Simulation summary

r2SCAN + spin-orbit coupling run on tetragonal silver monoxide finished: spin-splitting energy ΔE (VB) = 0.00 meV, spin-splitting parameter α of the valence band = 0.00 eV Å, spin-splitting energy ΔE (CB) = 0.00 meV, conduction band spin splitting parameter αc = 0.00 eV Å
r2SCAN + spin-orbit coupling run on Bi3Te4O10Cl5 (C2/m) finished: spin-splitting energy ΔE (VB) = 0.00 meV, spin-splitting parameter α of the valence band = 0.00 eV Å, spin-splitting energy ΔE (CB) = 0.00 meV, conduction band spin splitting parameter αc = 0.00 eV Å
r2SCAN + spin-orbit coupling run on K3CaCd2F9 (P-3m1) finished: spin-splitting energy ΔE (VB) = 0.00 meV, spin-splitting parameter α of the valence band = 0.00 eV Å, spin-splitting energy ΔE (CB) = 0.00 meV, conduction band spin splitting parameter αc = 0.00 eV Å
r2SCAN + spin-orbit coupling run on RaSn3S4 (Pm) finished: spin-splitting energy ΔE (VB) = 7 meV, spin-splitting energy ΔE (CB) = 56 meV
r2SCAN + spin-orbit coupling run on HgScF5 (Immm) finished: spin-splitting energy ΔE (VB) = 0.00 meV, spin-splitting parameter α of the valence band = 0.00 eV Å, spin-splitting energy ΔE (CB) = 0.00 meV, conduction band spin splitting parameter αc = 0.00 eV Å
r2SCAN + spin-orbit coupling run on Cu2ZnSnS4 (P-42m) finished: spin-splitting energy ΔE (VB) = 0.00 meV, spin-splitting parameter α of the valence band = 0.08 eV Å, spin-splitting energy ΔE (CB) = 0.00 meV
r2SCAN + spin-orbit coupling run on Zr2Ir2SbAs (Pm) finished: spin-splitting energy ΔE (VB) = 0.00 meV, spin-splitting parameter α of the valence band = 0.08 eV Å, spin-splitting energy ΔE (CB) = 0.00 meV, conduction band spin splitting parameter αc = 0.09 eV Å
r2SCAN + spin-orbit coupling run on Tl5Br2F3 (C2/m) finished: spin-splitting energy ΔE (VB) = 0.00 meV, spin-splitting parameter α of the valence band = 0.00 eV Å, spin-splitting energy ΔE (CB) = 0.00 meV, conduction band spin splitting parameter αc = 0.00 eV Å